At the at 800 nm, r2SCAN carried to HSE06's gap by Miller's rule level, AgNO3 (space group R3m) (wavelength: 800) shows a largest effective nonlinear optical coefficient d_eff under phase matching at 800 nm of 6.65 pm/V, a phase-matched second-harmonic figure of merit d_eff²/n³ at a fundamental wavelength of 800 nm of 6.94 pm²/V², a d_powder at 800 nm of 5.38 pm/V and a largest second-harmonic d coefficient for all-parallel polarisations at a fundamental wavelength of 800 nm of 8.05 pm/V.